Simulation summary

Compound & Symmetry & Functional & T$_c$ (isotropic Migdal–Eliashberg) [K] \\
\hline
Zr$_3$TcH$_8$ & Pm$\bar{3}$m & isotropic Eliashberg theory in PBEsol & 0.4 \\
Y4AsS3 & I4/mmm & isotropic Eliashberg theory in PBEsol & 0.7 \\
Sc$_3$TlB & Pm$\bar{3}$m & isotropic Eliashberg theory in PBEsol & 5.7 \\
Ni$_3$CdZn$_2$ & P4/mmm & isotropic Eliashberg theory in PBEsol & 0.0 \\
NaGa$_2$Ge$_2$ & I4/mmm & isotropic Eliashberg theory in PBEsol & 2.8 \\
Ac$_3$Ir & C2/m & isotropic Eliashberg theory in PBEsol & 0.9 \\
Rh$_2$PbBi & P$\bar{6}$m2 & isotropic Eliashberg theory in PBEsol & 0.0 \\
CuAl4 & P4/mcc & isotropic Eliashberg theory in PBEsol & 3.0 \\
Y$_2$BeGe$_2$ & P4/mbm & isotropic Eliashberg theory in PBEsol & 0.1 \\
LiRuAl$_2$ & Fm$\bar{3}$m & isotropic Eliashberg theory in PBEsol & 0.2 \\
Ti4ON3 & R-3m & isotropic Eliashberg theory in r2SCAN & 14.2 \\
pyrite-type PdAs$_2$ & - & isotropic Eliashberg theory in PBEsol & 0.0 \\